formula; symmetry; case; method; remark; result
pristine GaAs(110); -; "etch step *GaF + F2(g) → *GaF-F + F (on 1 As), where F is shared with Ga (F2 splitting its F-F bond; once the site has reacted with 1 F2), 1.35 nm² cell"; r2SCAN+rVV10; charges from the smooth valence density; total Bader charge of the gas-derived atoms in the adsorbed product state -1.41 e
cubic Sc2O3; Ia-3; Er on Sc's site, on the 24d site with 6 O neighbours at a mean 2.12 Å, with chemical potentials relative to the elements of 0 eV for Er and 0 eV for Sc; r2SCAN with HSE06 band edges; "the guest's 4f shell is frozen; not checked against measurements"; "formation energy at the VBM for charge state 0 0.38 eV; formation energy (EF = Eg/2) 0.38 eV"
Hf(NMe2)4 adsorbed on bare WC(0001), ending in W; -; coverage 1.14 per nm², reacted: split into HfC8H23N4 (on W) and H (on W), 1 C-H bond opened; r2SCAN+rVV10; "this method missed its lab check; other products may be lower"; reactive adsorption energy from the gas (negative if exothermic) -5.47 eV
MnCl2 (10-14); -; reaction Mn* + Cl* + NH3(g) → Mn(NH2)* + HCl(g) at a top Mn atom (originally bonded to 5 Cl), 1.58 nm² cell; HSE06-D3(BJ)//r2SCAN+rVV10; not checked against measurements; reaction energy of the ligand uptake step 1.00 eV
La2Si2O7 in the amorphous state; -; reaction Si-O + H2 → Si-H + H-O of one molecule with one Si-O bond, mean over 3 typical bonds; rev-vdW-DF2 on r2SCAN+rVV10 geometries; "barely checked against measurements; a learned potential made the glass; probably about 0.2 eV too low, to judge by coupled cluster on molecules; the search is unsure in glasses with a metal; at some sites the attacked bond doesn't fully break"; relative TS energy ΔETS (w.r.t. the gas-phase reactant and guest-free glass) 2.49 eV
amorphous Ga-Zn oxide (Ga:Zn = 1:5); -; "O atom (bonded to 4 Zn; 2.80 Å from the defect) at interstitial H (charge +1; as a hydroxyl; nearest metals Zn at 2.4 Å, Zn at 2.5 Å, Zn at 2.6 Å, Zn at 2.8 Å and Zn at 2.8 Å)"; LAK on r2SCAN geometries; "such values missed their lab check; a learned potential made the glass"; ¹⁷O quadrupolar coupling constant C_Q 1.91 MHz
gaseous Lu(OH); -; name: hydroxolutetium; G0W0@ωB97X-D3(BJ)//ωB97X-D3(BJ); not checked against measurements; BE of occupied level 7 (levels counted from the highest, degeneracies grouped) 36.8 eV
AlOs; Pm-3m, cubic; Sc-for-Al substitution; optB86b-vdW on r2SCAN geometries; not checked against measurements; solution energy of Sc relative to bulk Sc and bulk Al 0.03 eV
MgSiO3 in the amorphous state; -; reaction Si-O + HCl → Si-Cl + H-O of one molecule with one Si-O bond, at one 1.6 Å bond picked as typical, with the attacked Si bonded to 4 O, and the leaving O to 1 Si and 2 Mg at angles of 103° and 137° to the bond, before the molecule comes; r2SCAN+rVV10; a learned potential made the glass; "QTAIM charge of the attacked Si center 3.22 e; Bader charge of the leaving oxygen -1.62 e"
GaN; -; interstitial Be atom complexed with a Be-for-Ga substitution, charge +1, Cs symmetry, local vibrational mode: the 3rd highest of 10; DFT (r2SCAN); may lie within the host's longitudinal optical band; ν_harm(¹⁵N) − ν_harm(¹⁴N) for substitution of one N at a distance of 1.59 Å from the defect Be -5.5 1/cm
Si3H8* → SiH3SiH2SiH2* + H* on Co/Si-terminated CoSi(100) with 3.4 preadsorbed CO per nm²; -; 1.17 nm² cell; r2SCAN+rVV10//rev-vdW-DF2; "the same calculation in rev-vdW-DF2 missed its lab check on clean surfaces' barriers; it may split as it lands; the slab's lower magnetic state isn't used"; ETS − EIS, with the adsorbed reactant as initial state 0.21 eV
gas-phase abstraction Mo(PhEt)2 + CH3 → Mo(cyclo[C(CHCH3)CHCHCHCHCH])(PhEt) + CH4; -; PhEt: ethylbenzene; r2SCAN-D4//ωB97X-D3(BJ); the same calculation in ωB97M-V missed its lab check on transition metals' reaction enthalpies; ΔH of reaction at 298 K -76.6 kJ/mol
the gas-phase protolysis Ga(CH3)3 + (CH3)2NNH2 → Ga(CH3N(CH3)NH)(CH3)2 + CH4; -; -; CCSD(T)//ωB97X-D3(BJ); -; ΔH of reaction at 298 K -75.3 kJ/mol
Si (001) (2×1 phase, H-capped elsewhere); -; band of the antisymmetric Ge-H stretch of GeH3 bonded to Ge (2 modes per cell) at the reacting site after the step Ge2H6(g) → Ge2H5* + H* (at the two atoms of one dimer (bare Ge and bare Ge)), 2.4 nm² cell; r2SCAN+rVV10; "not checked against measurements; the product may have lower forms"; integrated IR absorption intensity per cell, polarised along the surface normal 85 km/mol
ordered Hf0.5Zr0.5O2; Pc, monoclinic; Au-for-Hf substitution, net spin 0 μB at charge -1 and 1 μB at charge -2; DFT (r2SCAN); such values missed their lab check; "E(q = -1, Req of q = -2) − E(q = -1, Req of q = -1) 1.08 eV; Huang-Rhys parameter for charge state -1, from the relaxed geometry of charge state -2 20; ħω_eff, charge state q = -1, along the -1/-2 configuration coordinate 47 meV; E(q = -2, Req of q = -1) − E(q = -2, Req of q = -2) 1.16 eV; Huang-Rhys parameter for charge state -2, from the relaxed geometry of charge state -1 23; ħω_eff, charge state q = -2, along the -1/-2 configuration coordinate 44 meV"
SiH(NMe2)3 adsorbed on bare monoclinic HfO2(001); -; coverage 0.95 per nm², reacted: split into SiC4H13N2 (on Hf and O) and C2H6N (on Hf), 1 Si-N bond opened; r2SCAN+rVV10; "not checked against measurements; the surface is metastable, as it has a lower form; other products may be lower"; reactive adsorption energy from the gas (negative if exothermic) -3.47 eV